Computed values

Q: What does r2SCAN give for Sc4ZnGa (I422)?
A: The crystallographic density Dx is 4.03 g/cc, the ΔE vs. competing phases is 75 meV/atom, the crystal binding energy relative to isolated atoms is 3.74 eV atom⁻¹ and the density of states at the Fermi level is 0.86 per eV per atom.

Q: What does HSE06 give for KBiTi2O6 (Amm2, #38)?
A: The theoretical bandgap is 4.0 eV.
As measured, K0.5Bi0.5TiO3 (alloy, P4mm) has an optical gap of 3.01 eV (ceramic, direct, (αhν)^2 plot, UV-visible Tauc plot).

Task: estimate the r2SCAN result for VBrCl2 (C2/m, #12).
Answer: formation energy -1.5 eV atom⁻¹

Q: What does r2SCAN give for Ca2RuTcO6 (P21/c, #14)?
A: The volume per atom is 11 Å^3/atom.

Q: What does r2SCAN give for RbBiMgPdO6 (P312, #149)?
A: The crystallographic density Dx is 5.05 g/cc, the ΔE vs. competing phases is -9 meV/atom and the crystal binding energy relative to isolated atoms is 3.99 eV atom⁻¹.

Task: estimate the PBE result for CrTeI (Pmmn, #59).
Answer: crystallographic density Dx 4.89 g/cc, ΔE vs. competing phases -3 meV/atom, crystal binding energy relative to isolated atoms 2.92 eV atom⁻¹ and density of states at the Fermi level 0.17 per eV per atom

Task: estimate the r2SCAN result for BaAl3 (Cmcm, #63).
Answer: net magnetization 0.0 μ_B/atom

Task: estimate the HSE06 result for Tl2O (R-3m, #166).
Answer: theoretical smallest direct gap 1.28 eV

Q: What does rev-vdW-DF2 give for K2MgZnSb2 (P-4m2, #115)?
A: The formation energy is -0.5 eV atom⁻¹.

Q: What does PBE give for Sc5NiSi2 (Cmcm)?
A: The theoretical bandgap is 0.0 eV.

Q: What does r²SCAN+rVV10 give for CsMo3Te6 (P21/m, #11)?
A: The crystallographic density Dx is 6.03 g/cc, the ΔE vs. competing phases is 38 meV/atom, the crystal binding energy relative to isolated atoms is 3.82 eV atom⁻¹ and the density of states at the Fermi level is 0.32 per eV per atom.

Q: What does r²SCAN+U give for Li11Mn5SbO18 (C2)?
A: The volume per atom is 9 Å^3/atom.